{"compound": "InAl2GaP3As", "space_group": "Amm2", "method": "AM05", "energy of mixing from InGa3P3As and InAl3P3As in the Amm2 structure [meV/atom]": -1.699}
{"compound": "InAlGa2P3As", "space_group": "Pm", "method": "WC", "remark": "doubtful: it includes the strain energy of another functional's geometry", "energy of mixing from InGa3P3As and InAl3P3As in the Amm2 structure [meV/atom]": -0.245}